Ag2GaBO4 (No. 82), (100) surface plane, 4.8 Å film / HSE03 / IP 5.38 eV
Hf3Zr3TaN8 (No. 166), neutral Zr vacancy, 30-atom cell, from the pure elements / r2SCAN / E_form 2.96 eV
SrMgZn2Si2 (No. 164) / PBEsol (remark: without LO-TO splitting) / highest-frequency Γ mode without LO–TO splitting 306 cm⁻¹
InBiS2 (No. 12), (010) surface plane, 7.4 Å film / r2SCAN / mean NN distance 2.582 Å / geometric slab thickness excluding atomic radii 6.048 Å / minimum interatomic distance 2.476 Å
Ba2Sr6Mg (No. 71) / PBEsol / E_form 0.02 eV/atom
Ni4Cu3Zn (I4/mmm), (100) surface, 5.9 Å film / PBEsol (remark: doubtful) / mean density of states in a window of roughly ±0.2 eV centred on EF 1.482 states/eV per atom
CoPt4Ni3Si8 (No. 6), neutral Co antisite on the Pt site (site 4 of 4), 32-atom cell / HSE06 / mean density of states in a window of roughly ±0.4 eV centred on EF 0.196 states/eV per atom
WMo4S4Se6, Br substituting for Se (site 1 of 6) in a sheet, 1 in 12 / r2SCAN (remark: doubtful) / CBM depth below vacuum 4.32 eV
In6TeS3Se2 (Cm), sheet, 1 layer / LDA (remark: doubtful) / IP 6.00 eV
Cu2Sn3, (0001) slab, about 8 Å thick / r2SCAN / mean density of states in a window of roughly ±0.2 eV centred on EF 0.618 states/eV per atom
Na2NiO2 (No. 36), Ni-site Ga, 1 in 6 / r2SCAN / calculated widest DOS gap near the Fermi level EF 0.689 eV / calculated HOMO-LUMO gap 0.085 eV
ThCr2Si2-type BaRu2As2, As-site Zn, 25% Zn / r2SCAN / unit-cell edge length a 4.320 Å / c-axis lattice parameter 11.42 Å / average bond length at the dopant site (4 nearest neighbors) 2.495 Å / ΔV/V (per-atom volumes) -0.912 %